## CH2NH* fragmentation step giving CH2* + NH* on an Mo(321) slab
harmonic transition-state theory on r2SCAN+rVV10//rev-vdW-DF2 results
remark: the same calculation in rev-vdW-DF2 missed its lab check on barriers
log10(k_f/s⁻¹) at 200 °C: 6.6
log10(k_f/s⁻¹) at 300 °C: 7.7
log10(k_f/s⁻¹) at 400 °C: 8.6
log10 of the reverse rate constant in s⁻¹ at 300 °C, per site at unit coverages: -1.8
log10 of the reaction probability per gas-surface collision at 300 °C: 0.0